Simulation summary

Y3Te2S2 [#12] / r2SCAN+rVV10 / E_f -2.07 eV atom⁻¹
LaAuO [R-3m] / r2SCAN+D3(BJ)-ATM / volume 21.0 Å³/atom
VAl2Cl8 [#15] / r2SCAN+D3(BJ) / calculated largest energy gap near the Fermi level 2.711 eV / calculated highest occupied to lowest unoccupied eigenvalue gap 2.711 eV
Hf3B2Bi [#194] / LDA (remark: doubtful) / N(E) within ~0.4 eV of EF 0.419 states/eV per atom
MgV4GaC2(11-20) surface [#187], 4.4 Å film / PET-OMAD-S (machine-learned potential) / surface formation energy 2.61 J/m^2
FeMo5Co [#38] / GGA-PBEsol / volume 14.1 Å³/atom
SrRhGa [P4/nmm] / PET-MAD-S 1.6 (machine-learned potential) / bulk modulus 37 GPa
Ti7Bi [I4/mmm], neutral Ti vacancy (next to 4 Bi and 8 Ti), 32-atom cell, Bi-rich / r2SCAN+SOC (remark: doubtful: it includes the strain energy of another functional's geometry) / formation enthalpy 0.31 eV
ordered AgAl0.75In0.25Se2 [#5] / GGA-PBEsol / hole effective mass mh* harmonically averaged over directions 0.272 mₑ / alloy formation enthalpy from the I-42d parent compounds AgInSe2 and AgAlSe2 3.882 meV atom⁻¹
CdPb3S4 [Pm-3m] / r²SCAN (remark: doubtful: it includes the strain energy of another functional's geometry) / alloy formation enthalpy from the Fm-3m parent compounds PbS and CdS 52.63 meV atom⁻¹
TaNb2WS8 [#160], Se replacing S (SeS) (site 5 of 8), 1 in 24 / rVV10 / substitution energy 0.66 eV
Sc3SiC [#221], Ge replacing Si (GeSi), 1 in 7 / HSE / N(E) within ~0.4 eV of EF 0.374 states/eV per atom
NbRhNi2 [Pmmn], (001) surface, 9.2 Å film / r2SCAN+rVV10 / surface formation energy 3.02 J/m^2
K4PdAs2 [R-3m], (0001) surface, 9.2 Å film / GGA-PBEsol / N(E) within ~0.2 eV of EF 0.714 states/eV per atom
Li3LaNb4O12 [#204], Bi replacing Nb (BiNb), 1 in 8 / r2SCAN+SOC (remark: doubtful: it includes the strain energy of another functional's geometry) / substitution energy 5.60 eV
Ti2TaBi, (110) film, about 12 Å thick, with As for the outermost Bi / HSE12s / WF 4.13 eV
LaCu2(110) surface [#141], 12.7 Å film / GGA-PBEsol / surface formation energy 1.09 J/m^2
ZrTaSn2Se8 [P2/m], sheet, 2 layers / HSE06+D3(BJ) / calculated electronic band gap 0.00 eV
Ba3YFe2O9 [P-3m1] / GGA-PBEsol / N(E) within ~0.4 eV of EF 0.309 states/eV per atom / spin polarization around the Fermi energy -57.96 % / max. atomic spin moment ms 1.928 μB
La2Rh4AuAs3 [P-4m2], neutral La-on-Rh antisite (site 2 of 3), 30-atom cell, from the pure elements / r²SCAN / formation enthalpy 1.00 eV
TiNbMoZn [P4mm], (110) surface, 6.9 Å film / PBEsol+DMFT / largest long-lived d-shell local moment in the paramagnetic state 0.215 μB / highest instantaneous on-site magnetic moment of the d electrons 1.805 μB / quasiparticle mass renormalisation 1.159
ordered Ba0.5Sr0.25Ca0.25(110) surface [#99], 10.1 Å film / r²SCAN / N(E) within ~0.2 eV of EF 1.379 states/eV per atom
Ta7Ni6 [#166] / EAM (force field) (remark: without LO-TO splitting) / ω_max(Γ) 337 cm-1
Pt3In2Sb(010) surface [#63], 3.5 Å film / PET-MAD-S 1.6 (machine-learned potential) / surface formation energy 0.84 J/m^2